Simulation summary

DFT (PBEsol) gives Cu8Se3O (F-43m) (remark: doubtful: the cell and its end members may not have kept one structure) an energy of mixing from Cu2O and Cu2Se in the Pn-3m structure of 89.86 meV/atom.

MACE-MPA-0+D3(BJ) (machine-learned potential) predicts that Cu4 O1 Se1 (P-43m) (remark: doubtful: the cell and its end members may not have kept one structure) has an energy of mixing from Cu2O and Cu2Se in the Pn-3m structure of 17.02 meV/atom.